Task: estimate the RPBE result for the hop of a host Si atom into an adjacent Si vacancy in rhombohedral CaSi2 (calcium disilicide) (#166) (Si(6c) → Si(6c) jump between equivalent sites, d = 3.87 Å, fractional displacement (0, 1, 0), site with nearest neighbor Si at 2.38 Å) (remark: not checked against measurements; may depend on the cell's size).
Answer: energy barrier Eb 2.20 eV

Q: What does GGA-PBEsol give for the hop of a host Si atom into an adjacent Si vacancy in hexagonal TaSi2 (tantalum disilicide) (#180) (jump vector (0.32, 0.16, 0.33) in fractional coordinates, jump length 2.55 Å) (remark: not checked against measurements)?
A: The energy barrier Eb is 0.88 eV.

Task: estimate the RPBE result for the W solute–vacancy exchange jump into a neighboring Mo site of cubic Mo (molybdenum) (#229) (jump vector (0.5, 0.5, 0.5) in fractional coordinates, jump length 2.73 Å) (remark: not checked against measurements).
Answer: energy barrier Eb 1.43 eV

Q: What does GGA-PBEsol give for the jump of one host Ni atom into a neighboring Ni vacancy in Ni5Al3 (Cmmm) (2.47 Å jump with fractional vector 0.25, 0.25, 0, from the 2a Ni site to the 4e Ni site, with the a axis shorter than b) (remark: not checked against measurements)?
A: The energy barrier Eb is 1.25 eV and the reverse barrier height Eb(reverse) is 0.96 eV.